Computed values

the gas-phase oxidative addition IrCp(CO) + HCl → IrHCpCl(CO) by ωB97X-D3(BJ) => standard entropy of activation at 298 K (p° = 1 bar) on the triplet surface with respect to infinitely separated reactants -140.5 J/(mol K), ZPE correction to ΔH‡ (triplet surface, relative to separated reactants) 1.6 kJ/mol
bare cobalt(0001), HfCl4 adsorbed on a full inhibitor layer of 3-hexyne (bound by hexyne → C6H9* + ½ H2; 3.4 per nm²), less one molecule per cell,, A = 1.47 nm², P = 10 Pa by transition-state theory on rev-vdW-DF2//r2SCAN+rVV10 (remark: not checked against measurements; with estimated vibrations) => log10 of the fractional coverage of physisorbed or chemisorbed intact molecules in equilibrium with the gas at 250 °C, not counting reactions -8.1
rutile stannic oxide (P42/mnm, tetragonal), interstitial F (F_i) by r²SCAN (remark: the guest may have taken a host atom's site; this charge state isn't settled) => nearest-neighbour F–Sn distance, charge state +2 2.12 Å
Si(100)-(2×1):H (one H on each dimer atom) with 3.4 H per nm² replaced by I, removal of one surface atom as SiI4(g), 1.18 nm² supercell by r2SCAN+rVV10 (remark: not checked against measurements; an upper bound) => E_rem, lowest value among the sites found, any ligands sourced from the surface 7.61 eV
4H-silicon carbide, Si interstitial (Si_i), total magnetic moment 1 μB for q = -1 and 0 μB for q = -2 by HISS + one-dimensional multiphonon theory with HSE06 coupling (remark: one charge is never the lowest (negative U); such values missed their lab check badly, and real capture can be far faster) => direct nonradiative multiphonon electron capture cross section at room temperature, initial charge state -1 6.3e-17 cm²
antipolar Pbca HfO2 (211) slab in vacuum (5 cation layers), clean surfaces, biaxial strain ε = -3%, indices of the 10.0 × 5.2 × 5.0 Å bulk cell by r2SCAN+rVV10 (remark: the same calculation in HSE06 missed its lab check; the k-mesh can miss a band edge) => E_vac − E_VBM(bulk) averaged over both surfaces 7.86 eV
wurtzite AlN co-doped with Zn (25% of cation sites) and Ge (25% of cation sites), σ = 0, single SQS configuration, Al24Zn12Ge12N48 by r²SCAN (remark: the same calculation in r2SCAN+rVV10 missed its lab check) => kt² 2.3 %
a-SiO2 slab with 4.1 surface OH per nm², tetrakis(dimethylamido)hafnium adsorbed on a full inhibitor layer of methanesulfonic acid (bound by MeSO3H + OH* → CH3SO3* + H2O; 3.4 per nm²), less one molecule per cell,, A = 1.45 nm², P = 10 Pa by transition-state theory on r2SCAN+rVV10 (remark: not checked against measurements; one patch of a glass that a learned potential made; the slab has a lower form; with estimated vibrations) => log10 of the fractional coverage of physisorbed or chemisorbed intact molecules in equilibrium with the gas at 250 °C, not counting reactions -11.8
bare W(110), reaction Hf(NMe2)4 → C8H23HfN4* + H* (by C-H scission; Hf(NMe2)4 = tetrakis(dimethylamido)hafnium) at a full inhibitor layer of N,N-dimethylaniline (bound by PhNMe2 → C8H10N* + ½ H2; 2.0 per nm²), less one molecule per cell,, 1.48 nm² cell by r2SCAN+rVV10 => transition-state Bader charge of the reacting W atom 0.23 e, transition-state Bader charge of the reacting C atom 0.15 e, transition-state Bader charge of the reacting H atom -0.14 e
amorphous InGaZnO4 (cooled at 270 K/ps), In atom (bonded to 6 O; to 5 O without the defect; 2.48 Å from the defect) at interstitial H (charge -1; as a hydroxyl; nearest metals Zn at 2.3 Å, In at 2.5 Å, In at 2.6 Å, In at 2.7 Å and In at 2.9 Å) by LAK on r2SCAN geometries (remark: such values missed their lab check, which had only other elements; a learned potential made the glass; metals trap two of the electrons, and in HSE06 such forms are almost never as stable as charge +1) => C_Q(¹¹⁵In) 152 MHz
HfCl4 on H-terminated diamond(100)-(2×1), one H per dimer atom, 0.99 intact molecules per nm² by RPBE-D3//r2SCAN+rVV10 (remark: not checked against measurements) => adsorbate binding energy Eb (more negative = stronger binding) -0.38 eV
amorphous multicomponent oxide with In, Ga and Zn cations in a mole ratio of 2:2:1, O atom (bonded to 3 In at 2.13 to 2.29 Å), defect-free quenched configuration #8 by r²SCAN (remark: such values missed their lab check; a learned potential made the glass) => ¹⁷O quadrupolar coupling constant C_Q 4.05 MHz, asymmetry ηQ of the quadrupole coupling tensor 0.57
Ru(0001) with a quarter monolayer of atomic oxygen adsorbed at hcp hollows in a (2×2) arrangement, O atom (bonded to C, and to Ru of the surface) of intact adsorbed CO2, coverage 0.99 × 10¹⁴ cm⁻² by r2SCAN ΔSCF on r2SCAN+rVV10 geometries (remark: not checked against measurements) => chemical shift of the oxygen 1s binding energy relative to oxygen bonded to carbon in CO2 vapour, corrected by adding the work function of the adsorbate-free surface -1.87 eV, initial-state component of the O 1s binding energy shift with respect to O bound to C in gaseous CO2, vacuum-referenced by adding the adsorbate-free surface's work function 1.22 eV, final-state relaxation contribution to the O 1s chemical shift from oxygen bonded to carbon in the free CO2 molecule, vacuum-referenced by adding the adsorbate-free surface's work function -3.09 eV
cadmium-doped ZrO2 in the polar Pca2_1 phase, Cd on 3.12% of cation sites with compensating V_O on 1.56% of O sites, σ = 0, single SQS configuration, Zr31CdO63 by r2SCAN+rVV10 => mean static dielectric constant at fixed strain 24.9, clamped static relative permittivity along a (long axis) 21.4, static dielectric tensor component ε22 at constant strain 26.2, low-frequency dielectric constant along [001], the polar axis, at constant strain 27.1
amorphous Si3N4 surface with 4.3 NH2 nm⁻² and 4.3 NH nm⁻², bis(ethylcyclopentadienyl)ruthenium adsorbed on a full inhibitor layer of HCOOH (bound by HCOOH + NH2* → CHO2* + NH3; 4.3 per nm²), A = 1.16 nm², P = 10 Pa by transition-state theory on rev-vdW-DF2//r2SCAN+rVV10 (remark: not checked against measurements; one patch of a glass that a learned potential made; the slab has a lower form; with estimated vibrations) => log10 of the fractional coverage of physisorbed or chemisorbed intact molecules in equilibrium with the gas at 250 °C, not counting reactions -5.8
dication [Mn(OH)(H2O)5]²⁺ in water, octahedrally coordinated, four unpaired electrons, S = 2 by B3LYP-D4/C-PCM with 12 explicit outer waters (remark: a structure keeps a stray imaginary mode) => average Mn–O distance to the hydroxo ligands 1.830 Å, mean Mn–O(water) bond distance 2.101 Å, average number of solute–outer water hydrogen bonds with the solute as donor 10.3, mean number of HOH···solute hydrogen bonds from the outer waters 3.3
clean (001) surface of silicon with 2×1 periodicity, reaction Sb (second layer) + Si (top layer) → Sb (top layer) + Si (second layer) (direct exchange between the top two layers; the two bonded atoms swap places directly, with no adatom or vacancy to help), 2.36 nm² supercell by RPBE//r2SCAN+rVV10 (remark: not checked against measurements; a bare dimer is flat rather than buckled in some state; its electronic state is in doubt) => activation barrier 0.72 eV, ΔE‡_rev 1.85 eV
B1 MgO with 4 substitutional Be on the Mg sublattice per 16-formula-unit supercell, lowest arrangement found, stress-free, space group Pmn21 by HSE06 on r2SCAN+rVV10 geometries (remark: not checked against measurements) => calculated bandgap energy 6.61 eV
bixbyite indium(III) oxide, vacancy on the In sublattice (V_In), q = -3, In site (6 × O, 2.18 Å) by r²SCAN (remark: such values missed their lab check, which had only other elements) => initial-state contribution to the In 3d XPS binding-energy shift from the pristine crystal, averaged over 6 atoms 3.3 Å from the defect centre -1.27 eV, initial-state contribution to the In 3d XPS binding-energy shift from the pristine crystal, averaged over 4 atoms 3.8 Å from the defect centre -1.00 eV
single V atom on freestanding monolayer h-BN with a tetravacancy (one N and its three nearest neighbours missing) by RPBE on r2SCAN+rVV10 geometries (remark: the same calculation in r2SCAN+rVV10 missed its lab check) => −ΔE_ads at the most stable site, relative to the free atom 8.40 eV, relative energy of the deepest site (zero: adatom on pristine sheet) -8.12 eV
gas-phase dissociative ionization e⁻ + SiHMe(OEt)2 → SiMe(OEt)2 + H⁺ + 2 e⁻ by B2GP-PLYP-D3(BJ)//ωB97X-D3(BJ) (remark: not checked against measurements) => 0 K thermochemical threshold energy 17.55 eV
zirconium monosilicide (ZrSi) (Cmcm, orthorhombic), vacancy on the Si sublattice (V_Si) by GGA-PBEsol (remark: the same calculation in r2SCAN missed its lab check on diffusion in compounds; a lower path may exist) => migration barrier along b 5.14 eV, E_f + Em for diffusion along [010], stoichiometric crystal at 300 °C 7.58 eV
Fm3̄m Al0.75Sc0.25N with oxygen on 6.25% of its anion sites and charge-compensating vacancies on 2.08% of its cation sites, σ = 0, single SQS configuration, Al35Sc12N45O3 by r2SCAN+rVV10 => average volume per cation 18.08 Å³
amorphous SiBCN with 8 at.% H (Si28B24N54C8H10 model), reaction Si-C + HF → Si-F + H-C of one molecule with one Si-C bond, one representative site: d(Si–C) = 2.01 Å, attacked Si neighbors 2 N + 2 C, leaving C neighbors 4 Si, ∠Si–C–Si = 91°, 115°, 117° from this bond by PBE0-D3(BJ) on r2SCAN+rVV10 geometries (remark: the glass is a bond-switching model; this glass's gap and easiest reactions may be those of defects) => calculated Γ-point band gap of the cell before the molecule is introduced 3.82 eV